Simulation summary

compound; symmetry; system; functional; calculated band gap [eV]
RuRh2Pt; I4/mmm; (100) surface, 5.7 Å film; HISS+SOC; 0.0
BiRhBr6 (bismuth rhodium bromide); C2; 2D sheet, 2 layers; r²SCAN+D3(BJ); 1.6